SrAg2Zn2 (space group I4/mmm) by LDA -> electronic DOS in a window of about ±0.2 eV centered on the Fermi energy 0.450 states/eV per atom
Al4ISe2S (space group Cm) by PBE -> electronic DOS in a window of about ±0.2 eV centered on the Fermi energy 0.210 states/eV per atom
AgIn2Bi2 (space group I4mm) by r2SCAN -> electronic DOS in a window of about ±0.2 eV centered on the Fermi energy 0.498 states/eV per atom
WMo3 (space group P2/m), -1.5% biaxial strain in the (001) plane by PBE -> electronic DOS in a window of about ±0.2 eV centered on the Fermi energy 0.585 states/eV per atom
Ti2TaNbN4 (space group Pmm2) by optB88-vdW -> electronic DOS in a window of about ±0.2 eV centered on the Fermi energy 0.410 states/eV per atom
AgPdCuBi (space group P3m1) by r2SCAN -> electronic DOS in a window of about ±0.2 eV centered on the Fermi energy 0.360 states/eV per atom, average Fermi velocity 7.964 10⁵ m/s
In2GaN2Sb (space group P3m1) by WC (remark: doubtful) -> electronic DOS in a window of about ±0.2 eV centered on the Fermi energy 0.223 states/eV per atom
TaWMoP3 (space group Amm2), +2.4% uniaxial strain along [100] by PBEsol -> electronic DOS in a window of about ±0.2 eV centered on the Fermi energy 0.433 states/eV per atom, strain energy 9.149 meV per atom, uniaxial tensile stress (negative in compression) 8.264 GPa
BaSrBi6 (space group P4/mmm), -3% uniaxial strain along [100] by MS2 -> electronic DOS in a window of about ±0.2 eV centered on the Fermi energy 0.535 states/eV per atom
TiHfMoSi6 (space group P2) by PBEsol -> electronic DOS in a window of about ±0.2 eV centered on the Fermi energy 0.266 states/eV per atom
Mn3CoN (space group R3m) by LDA -> electronic DOS in a window of about ±0.2 eV centered on the Fermi energy 1.480 states/eV per atom, maximum local spin moment 0.002 Bohr magnetons
Mn2Sb (space group P4/nmm), no spin by PBEsol -> electronic DOS in a window of about ±0.2 eV centered on the Fermi energy 1.342 states/eV per atom, energy difference ΔE with respect to the ferromagnetically initialised state -17.05 meV per Mn atom
Pb2Si (space group Imm2), at 4 GPa by WC -> electronic DOS in a window of about ±0.2 eV centered on the Fermi energy 0.158 states/eV per atom
HfTiVTe6 (space group P3m1) by LDA -> electronic DOS in a window of about ±0.2 eV centered on the Fermi energy 0.563 states/eV per atom, spin polarization P close to the Fermi level 14.91 %, maximum local spin moment 0.908 Bohr magnetons
NbCu (space group R-3m) by r2SCAN -> electronic DOS in a window of about ±0.2 eV centered on the Fermi energy 0.821 states/eV per atom, average Fermi velocity 5.670 10⁵ m/s
Ti4Co5Ni (space group P4/mmm), +1.6% uniaxial strain along [100] by PBE (remark: doubtful) -> electronic DOS in a window of about ±0.2 eV centered on the Fermi energy 1.118 states/eV per atom, spin polarization P close to the Fermi level -9.32 %, maximum local spin moment 0.958 Bohr magnetons, strain energy 1.288 meV per atom
TiSi (space group Cmmm), -1.2% uniaxial strain along [001] by WC -> electronic DOS in a window of about ±0.2 eV centered on the Fermi energy 0.569 states/eV per atom, average Fermi velocity 4.588 10⁵ m/s
D022 VPd3 (space group I4/mmm) by WC (remark: not the ground state) -> electronic DOS in a window of about ±0.2 eV centered on the Fermi energy 0.829 states/eV per atom, average Fermi velocity 2.931 10⁵ m/s, spin polarization P close to the Fermi level 22.40 %, maximum local spin moment 0.372 Bohr magnetons
In4AlP2Sb3 (space group R3m), on the lattice of In4AlAs2Sb3 by PBEsol (remark: doubtful) -> electronic DOS in a window of about ±0.2 eV centered on the Fermi energy 0.043 states/eV per atom
Li6CuAl (space group P-6m2) by PBEsol -> electronic DOS in a window of about ±0.2 eV centered on the Fermi energy 0.383 states/eV per atom
FeCo2Pt2 (space group I4/mmm) by RPBE -> electronic DOS in a window of about ±0.2 eV centered on the Fermi energy 0.866 states/eV per atom, spin polarization P close to the Fermi level -56.79 %, maximum local spin moment 2.810 Bohr magnetons
ZnB2CSi (space group Pmn21), at 1.5 GPa by PBEsol -> electronic DOS in a window of about ±0.2 eV centered on the Fermi energy 0.196 states/eV per atom
InBAsSb (space group Pmm2), -1% biaxial strain in the (001) plane by PBE+D3 -> electronic DOS in a window of about ±0.2 eV centered on the Fermi energy 0.447 states/eV per atom, average Fermi velocity 6.465 10⁵ m/s
AuGaSTe (space group R3m) by PBE+D3(BJ) -> electronic DOS in a window of about ±0.2 eV centered on the Fermi energy 0.125 states/eV per atom